DFT results

Al2TiO5 [C2/m]
functional: r2SCAN
bulk modulus K: 141 GPa

Li10Ni9Ta4O24 [P1]
functional: r2SCAN
bulk modulus K: 140 GPa

sodium lanthanum selenide NaLaSe2 [R-3m]
functional: r²SCAN+rVV10
bulk modulus K: 38 GPa

gadolinium iridium telluride Gd4IrTe3 [P21/m]
functional: r²SCAN+rVV10
bulk modulus K: 54 GPa

zinc platinum oxide ZnPt3O6 [Cmmm]
functional: r2SCAN
bulk modulus K: 221 GPa

Ti5Ge4 [P41212]
functional: r2SCAN
bulk modulus K: 140 GPa

intermetallic SmNiGa4 [Cmcm]
functional: r2SCAN
bulk modulus K: 95 GPa

Li2BeMo2Si3N8 [P63/mmc]
functional: r²SCAN+rVV10
bulk modulus K: 201 GPa

NaAlGe2P4 [I-4]
functional: r2SCAN
bulk modulus K: 70 GPa

B5As3S3 [Cc]
functional: r²SCAN+rVV10
bulk modulus K: 114 GPa

zinc indium nitride Zn5In4N6 [R-3m]
functional: r2SCAN
bulk modulus K: 104 GPa

Co5Pt2 [C2/m]
functional: r2SCAN
bulk modulus K: 218 GPa

Zr7As8 [Fm-3m]
functional: r²SCAN+rVV10
bulk modulus K: 111 GPa

intermetallic TaGaAl2 [I4/mmm]
functional: r2SCAN
bulk modulus K: 145 GPa

ordered In0.75Al0.25As [P-43m]
functional: r²SCAN+rVV10
bulk modulus K: 64 GPa

iridium zinc gallium silicide Ir9Zn5GaSi3 [Amm2]
functional: r2SCAN
bulk modulus K: 251 GPa